r2SCAN with half a core hole run on amorphous In-Ga-Zn oxide (In:Ga:Zn = 1:4:1), O atom (neighbours Ga at 1.85 Å (which has 5 O), Ga at 1.93 Å (5 O), In at 2.11 Å (5 O)), defect-free, quenched sample 7, 1 eV broadening, energy scale calibrated to ZnO's measured peak (remark: such values missed their lab check; a learned potential made the glass) finished: X-ray absorption onset E_onset at the O K edge (0.25 Mb criterion) = 531.99 eV, absorption-weighted mean photon energy ⟨E⟩ at the O K edge from 528 to 548 eV = 538.96 eV, oxygen K-edge absorption peak energy (1st of 3 peaks) = 535.2 eV, energy of the 2nd of 3 maxima in the oxygen K-edge X-ray absorption spectrum = 536.7 eV, E_peak (O K-edge absorption, peak 3 of 3) = 543.5 eV
r²SCAN run on metallic rhodium (Rh) (Fm-3m), cleavage fracture on a (111) plane decorated with Co_Rh substitutional defects, Co areal density 4.0 nm⁻², i.e. 1 per 4 in-plane primitive cells, uncharged cell, interlayer spacing 2.19 Å at the cut (remark: not checked against measurements; r2SCAN probably overstates the clean faces' magnetism) finished: rigid ΔW_sep per Co atom (doped minus pure crystal) = -0.06 eV, maximum traction under rigid separation = 34.0 GPa, relative shift of the maximum traction from the pure-crystal value = -1.6 %
RPBE on r2SCAN+rVV10 geometries run on one Ti atom on suspended single-layer 1H-MoSe2 with a vacancy cluster of one Mo plus its six nearest-neighbour Se atoms (remark: not checked against measurements; may not be converged; the empty opening is metastable; leaving the opening costs more) finished: permeation barrier across the sheet, referenced to the lowest-energy site = 0.57 eV
LAK on r2SCAN geometries run on non-crystalline In–Ga–Zn oxide with [In]:[Ga]:[Zn] = 1:1:2, O atom (bonded to 2 Ga and 1 Zn at 1.87 to 1.94 Å), quenched structure 7, no defects (remark: such values missed their lab check; a learned potential made the glass) finished: ¹⁷O QCC (C_Q) = 4.65 MHz
rev-vdW-DF2 run on unmodified iridium (111), ordered monolayer of the alcohol C8H18O (R-OH → RO* + ½ H2, R = octyl), coverage 3.93 molecules nm⁻², 1 per surface cell (remark: this kind of calculation missed its lab check; such tilts were far too large) finished: chain tilt with respect to the substrate normal = 48 degrees
HSE06 ΔSCF on r2SCAN+rVV10 geometries run on Br/Si(100)-(2×1) (1 ML, one Br per dimer atom), C atom (in CH3AlCl; bonded to 3 H and Al) of reacted AlMe2Cl (split into CH3AlBrCl (with Br from the slab, with no bond to the surface) and CH3 (on Si)), adsorbed at a surface density of 0.85 × 10¹⁴ per cm² (remark: not checked against measurements; other products may be lower) finished: C 1s BE shift from the vapor-phase Me2AlCl value for C with bonds to 3 H and Al = -1.52 eV
DD-r2SCAN run on β-silicon nitride, silicon-site phosphorus next to silicon-site phosphorus (P(Si)–P(Si)), M_tot = 0 μ_B at q = +2, M_tot = 1 μ_B at q = +1 (remark: one charge is never the lowest (negative U); the pair isn't bound at some charges; other motions may carry the capture; the carrier moves to other atoms on the way, and a lower barrier may exist; such barriers missed their lab check, and real ones can be far lower) finished: Marcus activation energy for electron capture by the defect in charge state +2 = 0.19 eV
ωB97X-D3(BJ) run on gaseous WCl2F4 finished: μ = 0.00 D